Simulation summary

Y4GaN5 [R-3m] by PET-MAD-S 1.6 (machine-learned potential) => volume per atom 13.6 Å3/atom
VCr3B3C [Amm2] by MACE-MPA-0 (machine-learned potential) => volume per atom 8.2 Å3/atom
LiSbSe2 [Pmmm] by PET-OMat-S (machine-learned potential) => volume per atom 23.2 Å3/atom
Ge2Si [C2/m], +0.5% biaxial strain in the (001) plane by PET-MAD-S 1.6 (machine-learned potential) => strain energy 0.439 meV/atom, mean biaxial stress (tension positive) 0.659 GPa
SrCaZrTiO6 [I-4], -2% uniaxial strain along [100] by LDA => lattice parameter c 8.021 Å, mass density 5.077 g/cm3, mean NN distance 2.048 Å, shortest bond length from Ti to its first coordination sphere 1.921 Å, longest Ti–neighbour distance in the first coordination sphere 1.951 Å, ⟨ε⊥⟩ 0.535 %
BN (boron nitride) [P-6m2] by PBEsol (remark: doubtful: it includes the strain energy of another functional's geometry) => formation enthalpy -1.32 eV per atom [measured: BN (phase not stated): formation enthalpy = -60.1 kcal/mol (298 K, mean of calorimetric and equilibrium measurements)]
Li2BiNbSe6 [P4/m] by r2SCAN => near-Fermi-level density of states (DOS, window half-width ≈ 0.2 eV) 0.286 states/eV per atom
IrCo2NiCu4 [P4/mmm] by PET-OMat-S (machine-learned potential) => isotropic shear modulus μ (Hill approximation) 43.87 GPa, Hill Young's modulus EH 121.7 GPa, elastic stiffness coefficient c11 183.3 GPa, elastic stiffness coefficient c12 179.3 GPa, elastic stiffness coefficient c13 178.4 GPa, elastic stiffness coefficient c33 182.7 GPa
Mg2CdZnO4 [C2/m] by PBEsol => volume per atom 10.5 Å3/atom
Ba2NiWO6 [Fm-3m] by LDA (remark: doubtful: it includes the strain energy of another functional's geometry) => formation enthalpy -2.62 eV per atom
L12 PdAu3 [Pm-3m] by SevenNet-l3i5 (machine-learned potential) => bulk modulus 153 GPa
InGaPSb [R3m], +0.75% [0001] uniaxial strain by SevenNet-l3i5 (machine-learned potential) => volume per atom 28.3 Å3/atom
C15 CaPt2 [Fd-3m] by PBE => near-Fermi-level density of states (DOS, window half-width ≈ 0.2 eV) 0.705 states/eV per atom
GaAl6Sb7 [R3m] by PBEsol => hole effective mass (harmonic mean over directions) 0.123 m_0
SiGe [P-6m2], +1.6% equibiaxial strain in (0001), other strain components zero by PBE => strain energy 6.665 meV/atom, mean biaxial stress (tension positive) 2.917 GPa
NaMgBi [P4/nmm] by PET-MAD-S 1.6 (machine-learned potential) => bulk modulus 27 GPa